DFT results

Q: What does DFT-HSE06 give for an O vacancy near the o-HfO<sub>2</sub>(100)/a-SiO<sub>2</sub> interface (at a depth of 4.4 Å in amorphous SiO<sub>2</sub> from interface 1, 2-fold coordinated by Si) (remark: one site in one model; a metastable level; this method missed its lab check)?
A: The defect charge transition energy (+1/0) above the valence band edge of orthorhombic HfO<sub>2</sub> is 4.19 eV, the trap depth ε(+1/0) below the o-HfO<sub>2</sub> CBM is 1.85 eV, the trap energy E<sub>T</sub> − E<sub>V</sub> for the +1/0 transition, with respect to the a-SiO<sub>2</sub> valence band is 4.68 eV and the depth of the (+1/0) defect level below the conduction band edge of amorphous SiO<sub>2</sub> is 2.80 eV.